DFT results

HISS run on Sc6Bi2SbS3 in C2/m finished: volume = 21 Å³/atom
N12 run on Mg3AsCl3 in Pm-3m, No. 221 finished: bulk modulus = 53 GPa
HSE run on Hf3MoCN3 in Pm-3m finished: density of states within about 0.2 eV of the Fermi level = 0.169 states/eV per atom, spin polarisation near the Fermi level = -39.35 %, largest spin moment on one atom = 1.429 μB
SCAN run on K2Cs2OI2 in I4/mmm, No. 139 finished: electron effective mass = 0.36 m_e
r²SCAN run on RuYO3 in Pnma, No. 62 (remark: without LO-TO splitting) finished: highest zone-center phonon = 582 cm-1
r²SCAN run on In6P4SbAs in Cm, No. 8, (010) biaxial strain, ε = -1.5% finished: lattice constant a = 21.88 Å, lattice constant b = 4.323 Å, lattice constant c = 7.299 Å, density = 5.149 g/cm³, mean distance to the nearest neighbour = 2.565 Å, shortest distance from Sb to its first shell of neighbours = 2.723 Å
SevenNet-0+D3(BJ) (machine-learned potential) run on SnLi2Br6 in R-3, No. 148, at p = 4 GPa finished: volume = 22 Å³/atom
GGA-PBEsol run on Ba2HfZrO6 in Fm-3m finished: volume = 14 Å³/atom